{"formula": "amorphous SiO2 surface bearing 4.1 OH groups per nm²", "case": "reaction O-[C4H12NSi]* + HfI4 → O-HfI3* + [C4H12NSi]I at a full inhibitor layer of bis(dimethylamino)dimethylsilane (bound by SiMe2(NMe2)2 + H* → SiC4H12N* + C2H7N; 2.1 per nm²), A = 1.45 nm², P = 10 Pa", "xc": "transition-state theory on r2SCAN+rVV10", "remark": "not checked against measurements; one patch of a glass that a learned potential made; the slab has a lower form; with estimated vibrations", "log10 of the site-normalised net rate (s⁻¹) at 150 °C, parallel reactions not considered": -14.3, "log10 of the site-normalised net rate (s⁻¹) at 250 °C, parallel reactions not considered": -11.9, "log10 of the site-normalised net rate (s⁻¹) at 350 °C, parallel reactions not considered": -10.3}
{"formula": "amorphous Si3N4 with 4.3 NH2 and 4.3 NH per 100 Å² of surface", "case": "reaction N-H* + Ru(acac)3 → N-Ru(acac)2* + Hacac (Ru(acac)3 = tris(acetylacetonato)ruthenium) at a full inhibitor layer of acetic acid (bound by AcOH + NH2* → C2H3O2* + NH3; 4.3 per nm²), less one molecule per cell,, A = 1.16 nm², P = 10 Pa", "xc": "transition-state theory on r2SCAN+rVV10", "remark": "not checked against measurements; from a constrained structure, not a true saddle; its edge-sharing tetrahedra may be unusually reactive; one patch of a glass that a learned potential made; the slab has a lower form; with estimated vibrations", "log10 of the site-normalised net rate (s⁻¹) at 150 °C, parallel reactions not considered": -21.9, "log10 of the site-normalised net rate (s⁻¹) at 250 °C, parallel reactions not considered": -18.5, "log10 of the site-normalised net rate (s⁻¹) at 350 °C, parallel reactions not considered": -16.1}
{"formula": "amorphous HfO2 with 6.7 OH per nm²", "case": "reaction O-H* + Ru(EtCp)2 → O-Ru(EtCp)* + EtCpH (Ru(EtCp)2 = bis(ethylcyclopentadienyl)ruthenium) at a full inhibitor layer of trimethoxy(propyl)silane (bound by Si(nPr)(OMe)3 + H* → SiC5H13O2* + CH4O; 2.5 per nm²), 1.19 nm² cell, gas at 10 Pa", "xc": "transition-state theory on ωB97M-V//r2SCAN+rVV10", "remark": "not checked against measurements; from a constrained structure, not a true saddle; one patch of a glass that a learned potential made; the final products' energy is unknown; with estimated vibrations", "log10 of the site-normalised net rate (s⁻¹) at 150 °C, parallel reactions not considered": -48.7, "log10 of the site-normalised net rate (s⁻¹) at 250 °C, parallel reactions not considered": -39.7, "log10 of the site-normalised net rate (s⁻¹) at 350 °C, parallel reactions not considered": -33.6}
{"formula": "bare molybdenum(110)", "case": "reaction Mo(CO)6 → Mo(CO)5* + CO* at a full inhibitor layer of trimethoxy(phenyl)silane (bound by SiPh(OMe)3 → SiC9H13O3* + ½ H2; 1.3 per nm²), less one molecule per cell,, A = 1.54 nm², P = 10 Pa", "xc": "transition-state theory on r2SCAN+rVV10", "remark": "not checked against measurements; from a constrained structure, not a true saddle; with estimated vibrations", "log10 of the site-normalised net rate (s⁻¹) at 150 °C, parallel reactions not considered": 4.2, "log10 of the site-normalised net rate (s⁻¹) at 250 °C, parallel reactions not considered": 4.2, "log10 of the site-normalised net rate (s⁻¹) at 350 °C, parallel reactions not considered": 4.1}
{"formula": "bare TiN(100) surface", "case": "reaction Ru(chd)(CO)3 → C9H7O3Ru* + H* (by C-H scission, on the surface's metal atoms; Ru(chd)(CO)3 = tricarbonyl(1,3-cyclohexadiene)ruthenium) at a full inhibitor layer of butylphosphonic acid (bound by BuPO3H2 → PC4H10O3* + ½ H2; 5.6 per nm²), A = 1.78 nm², P = 10 Pa", "xc": "transition-state theory on optB88-vdW//r2SCAN+rVV10", "remark": "not checked against measurements; a surface atom is drawn up, over an unknown barrier; from a constrained structure, not a true saddle; its electronic state is in doubt; the final products' energy is unknown; with estimated vibrations", "log10 of the site-normalised net rate (s⁻¹) at 150 °C, parallel reactions not considered": -110.6, "log10 of the site-normalised net rate (s⁻¹) at 250 °C, parallel reactions not considered": -89.8, "log10 of the site-normalised net rate (s⁻¹) at 350 °C, parallel reactions not considered": -75.7}
{"formula": "bare tungsten(110)", "case": "reaction Mo(cht)(CO)3 → C10H7MoO3* + H* (by C-H scission; Mo(cht)(CO)3 = tricarbonyl(cycloheptatriene)molybdenum) at a full inhibitor layer of 3-hexyne (bound by hexyne → C6H9* + ½ H2; 3.4 per nm²), A = 1.48 nm², P = 10 Pa", "xc": "transition-state theory on r2SCAN+rVV10", "remark": "not checked against measurements; assumes that the H is carried off; from a constrained structure, not a true saddle; the top may be a constrained point on the way into the layer; with estimated vibrations", "log10 of the site-normalised net rate (s⁻¹) at 150 °C, parallel reactions not considered": -36.5, "log10 of the site-normalised net rate (s⁻¹) at 250 °C, parallel reactions not considered": -30.4, "log10 of the site-normalised net rate (s⁻¹) at 350 °C, parallel reactions not considered": -26.2}
{"formula": "amorphous Al2O3 with 7.2 OH per nm²", "case": "reaction RuCp2 → Ru(C5H5)* + C5H5* (RuCp2 = bis(cyclopentadienyl)ruthenium), 1.11 nm² cell, gas at 10 Pa", "xc": "transition-state theory on optB88-vdW//r2SCAN+rVV10", "remark": "r2SCAN+rVV10 missed its lab check on sticking probabilities; a higher saddle may lie on the way; one patch of a glass that a learned potential made; the product can fall back, so it assumes a further step that takes 1 s; the saddle covers only part of the step; the saddle may be that of another motion; the slab has a lower form; with estimated vibrations", "log10 of the site-normalised net rate (s⁻¹) at 150 °C, parallel reactions not considered": -34.3, "log10 of the site-normalised net rate (s⁻¹) at 250 °C, parallel reactions not considered": -30.4, "log10 of the site-normalised net rate (s⁻¹) at 350 °C, parallel reactions not considered": -27.7, "log10 of the site-normalised net rate (s⁻¹) at 450 °C, parallel reactions not considered": -25.7}
{"formula": "bare ruthenium(0001)", "case": "reaction HfCl4 → HfCl3* + Cl* at a full inhibitor layer of 2,2,6,6-tetramethyl-3,5-heptanedione (enol) (bound by Hthd → C11H19O2* + ½ H2; 1.9 per nm²), less one molecule per cell,, A = 1.57 nm², P = 10 Pa", "xc": "transition-state theory on r2SCAN+rVV10", "remark": "not checked against measurements; the product can fall back, so it assumes a further step that takes 1 s; with estimated vibrations", "log10 of the site-normalised net rate (s⁻¹) at 150 °C, parallel reactions not considered": -1.5, "log10 of the site-normalised net rate (s⁻¹) at 250 °C, parallel reactions not considered": -1.1, "log10 of the site-normalised net rate (s⁻¹) at 350 °C, parallel reactions not considered": -0.8}
{"formula": "bare copper(111)", "case": "reaction Hf(NMe2)4 → C8H23HfN4* + H* (by C-H scission; Hf(NMe2)4 = tetrakis(dimethylamido)hafnium) at a full inhibitor layer of CF3COOH (bound by CF3COOH → C2O2F3* + ½ H2; 6.1 per nm²), less one molecule per cell,, A = 1.48 nm², P = 10 Pa", "xc": "transition-state theory on rev-vdW-DF2//r2SCAN+rVV10", "remark": "not checked against measurements; assumes that the H is carried off; with estimated vibrations", "log10 of the site-normalised net rate (s⁻¹) at 150 °C, parallel reactions not considered": -3.1, "log10 of the site-normalised net rate (s⁻¹) at 250 °C, parallel reactions not considered": -3.5, "log10 of the site-normalised net rate (s⁻¹) at 350 °C, parallel reactions not considered": -3.8}
{"formula": "Si(100)-2×1:H, with a single H on every dimer atom", "case": "reaction Si-H* + butanal → Si-(butanal·H)*, A = 1.18 nm², P = 10 Pa", "xc": "transition-state theory on ωB97M-V//r2SCAN+rVV10", "remark": "r2SCAN+rVV10 missed its lab check on sticking probabilities", "log10 of the site-normalised net rate (s⁻¹) at 150 °C, parallel reactions not considered": -11.7, "log10 of the site-normalised net rate (s⁻¹) at 250 °C, parallel reactions not considered": -9.6, "log10 of the site-normalised net rate (s⁻¹) at 350 °C, parallel reactions not considered": -8.1, "log10 of the site-normalised net rate (s⁻¹) at 450 °C, parallel reactions not considered": -7.0}
{"formula": "OH-covered Cu2O(100) (5.6 bridging OH per nm²), a model for native Cu oxide", "case": "reaction butanal → butanal* (bound by its C and its O), A = 1.43 nm², P = 10 Pa", "xc": "transition-state theory on optB88-vdW//r2SCAN+rVV10", "remark": "r2SCAN+rVV10 missed its lab check on sticking probabilities; the product can fall back, so it assumes a further step that takes 1 s", "log10 of the site-normalised net rate (s⁻¹) at 150 °C, parallel reactions not considered": -6.2, "log10 of the site-normalised net rate (s⁻¹) at 250 °C, parallel reactions not considered": -7.8, "log10 of the site-normalised net rate (s⁻¹) at 350 °C, parallel reactions not considered": -8.9, "log10 of the site-normalised net rate (s⁻¹) at 450 °C, parallel reactions not considered": -9.7}
{"formula": "wurtzite CoO(0001) with 5.7 bridging OH per nm² (a model of cobalt's native oxide)", "case": "reaction O-H* + RuCp2 → O-Ru(C5H5)* + CpH (RuCp2 = bis(cyclopentadienyl)ruthenium), 1.40 nm² cell, gas at 10 Pa", "xc": "transition-state theory on r2SCAN+rVV10", "remark": "this method missed its lab check on sticking probabilities; with estimated vibrations", "log10 of the site-normalised net rate (s⁻¹) at 150 °C, parallel reactions not considered": -13.6, "log10 of the site-normalised net rate (s⁻¹) at 250 °C, parallel reactions not considered": -10.3, "log10 of the site-normalised net rate (s⁻¹) at 350 °C, parallel reactions not considered": -8.2, "log10 of the site-normalised net rate (s⁻¹) at 450 °C, parallel reactions not considered": -6.8}